Simulation summary

compound & symmetry & case & theory & remark & result \\
\hline
WLiRbO4 & I-4 & in the unit cell of CsLiWO4 & GW (G₀W₀@r²SCAN) & - & calculated bandgap energy 6.9 eV \\
In2CO & I-42d & - & hybrid DFT (HSE06) & - & density 6.566 g cm⁻³; mean distance to the closest neighbouring atom 2.176 Å; lattice constant a 5.002 Å; c lattice constant 10.42 Å; ⟨d⟩ from the In site to its 4 NNs 2.197 Å \\
CdMgNa2As2 & P-4m2 & - & DFT (PBEsol) & - & atomic volume 23 Å^3/atom \\
Ga4InSb5 & I-4m2 & - & HISS & - & calculated lowest direct bandgap 0.994 eV; directionally averaged hole effective mass (harmonic mean) 0.110 m0 \\
InAl2Ir3Ru3Zr3 & Imm2 & - & optB86b-vdW & doubtful: it includes the strain energy of another functional's geometry & ΔE_f -0.8 eV atom⁻¹ \\
AgYSe2 & C2/m & - & r²SCAN+D3(BJ)-ATM & - & directionally averaged hole effective mass (harmonic mean) 0.396 m0 \\
AlInS3 & R3m & (0001) in-plane biaxial strain of +1.5% & DFT-LDA & - & calculated bandgap energy 1.7 eV \\
Mo2CrMn3 & R-3m & +1% biaxial strain in the (0001) plane, other dimensions held & DFT (r2SCAN) & - & min. optical phonon freq. at Γ (imag. as negative) 129.7 cm^-1 \\
SnCu5Sb & P4/mmm & - & DFT (PBEsol) & - & electrical resistivity at 300 K 9 uOhm cm \\
VTaSi & Imma & - & DFT (PBEsol) & - & electrical resistivity at 300 K 40 uOhm cm \\
Nb5W2 & R-3m & in the unit cell of Ta2Nb5 & DFT (PBEsol) & - & min. optical phonon freq. at Γ (imag. as negative) 121.5 cm^-1 \\
Mn2MgNAs & Cmcm & - & hybrid DFT (HSE06) & doubtful: a missing or small moment may come from starting with too little spin, or none & near-Fermi-level density of states (DOS, window half-width ≈ 0.2 eV) 0.438 states/eV per atom \\
Al3InSb4 & P3m1 & +3% equibiaxial strain in (11-20), other strain components zero & DFT (r2SCAN) & - & calculated lowest direct bandgap 0.678 eV \\
GaIn4N5 & I-4 & - & PET-OMat-S (machine-learned potential) & - & arithmetic mean of the Voigt and Reuss shear moduli 63.26 GPa; VRH Young's modulus 162.7 GPa; elastic stiffness c11 194.8 GPa; elastic stiffness c12 82.69 GPa; elastic stiffness c13 101.9 GPa; elastic stiffness c33 177.4 GPa \\
Ge4AsP3Se4 & P1 & - & DFT (r2SCAN) & doubtful: it includes the strain energy of another functional's geometry & energy of mixing ΔE_mix (reference states: GeAsSe and GePSe, both in space group C2/m) 3.280 meV per atom \\
AlGa2PAs2 & P3m1 & - & WC & doubtful: it includes the strain energy of another functional's geometry & ΔE_f -0.4 eV atom⁻¹ \\
PtRhTa & Imm2 & - & DFT (r2SCAN) & - & lattice constant a 2.861 Å; unit-cell parameter b 3.779 Å; c lattice constant 8.569 Å; density 17.17 g cm⁻³; mean distance to the closest neighbouring atom 2.743 Å \\
ZnAg2Pd2 & I4/mmm & - & hybrid DFT (HSE06) & - & near-Fermi-level density of states (DOS, window half-width ≈ 0.2 eV) 0.201 states/eV per atom; arithmetic mean of the Voigt and Reuss shear moduli 43.88 GPa; VRH Young's modulus 117.0 GPa; elastic stiffness c11 168.2 GPa; elastic stiffness c12 82.01 GPa; elastic stiffness c13 103.3 GPa \\
Sn2STe & Pmn2_1 & - & r²SCAN+rVV10 & without LO-TO splitting & maximum zone-center phonon frequency (no LO-TO splitting) 262 cm^-1 \\
Ti4Bi2Sb5As & Amm2 & -2.4% biaxial strain in the (010) plane & DFT (PBEsol) & without LO-TO splitting & maximum zone-center phonon frequency (no LO-TO splitting) 304 cm^-1 \\
AlNa2F5 & P4/mmm & - & DFT (r2SCAN) & - & atomic volume 13 Å^3/atom \\
W3VCN & Imm2 & - & MACE-MPA-0 (machine-learned potential) & - & compression modulus 290 GPa \\
Co2RuFeZr2Sc2 & I4mm & (001) in-plane biaxial strain of +1.2% & DFT (r2SCAN) & - & near-Fermi-level density of states (DOS, window half-width ≈ 0.2 eV) 0.378 states/eV per atom; energy relative to the unstrained structure 4.774 meV per atom; average in-plane stress (tensile positive) 3.964 GPa \\
CuAlRu2 & R-3m & in the unit cell of Ru2NiCu & DFT (r2SCAN) & without LO-TO splitting & maximum zone-center phonon frequency (no LO-TO splitting) 393 cm^-1 \\